Simulation summary

| crystal | system | functional | remark | result |
|---|---|---|---|---|
| a-In-Ga-O (cation ratio In:Ga = 1:1) | O atom (bonded to 3 In and 1 Ga at 2.09 to 2.26 Å), defect-free, quenched sample 6 | r2SCAN with semicore states | such values missed their lab check; a learned potential made the glass; the sign means little, as η is near 1 | oxygen-17 quadrupolar coupling C_Q -2.09 MHz |
| amorphous 2:3:1 indium-gallium-zinc oxide | O atom (bonded to 1 In and 2 Ga; 2.73 Å from the defect) at an O vacancy (charge 0; the missing O was bonded to 3 In and 1 Ga; nearest metals In at 1.7 Å, In at 2.3 Å, Ga at 2.5 Å, Ga at 2.8 Å and In at 2.8 Å) | r²SCAN | such values missed their lab check; a learned potential made the glass | oxygen-17 quadrupolar coupling C_Q 5.39 MHz; EFG asymmetry parameter η 0.39 |
| amorphous Ga-Zn oxide (Ga:Zn = 1:2) | O atom (bonded to 2 Ga and 2 Zn at 1.89 to 2.07 Å), defect-free, quenched sample 5 | r2SCAN with semicore states | such values missed their lab check; a learned potential made the glass | oxygen-17 quadrupolar coupling C_Q 2.46 MHz |
| a-Ga-Zn-O (cation ratio Ga:Zn = 1:1) | O atom (bonded to 2 Ga and 1 Zn; 1.84 Å from the defect) at an O vacancy (charge +2; the missing O was bonded to 3 Ga; nearest metals Ga at 1.8 Å, Ga at 1.8 Å, Ga at 2.3 Å, Zn at 3.3 Å and Zn at 3.4 Å) | HSE06 on r2SCAN geometries | such values missed their lab check; a learned potential made the glass; includes a lasting rearrangement of the glass | oxygen-17 quadrupolar coupling C_Q 6.03 MHz |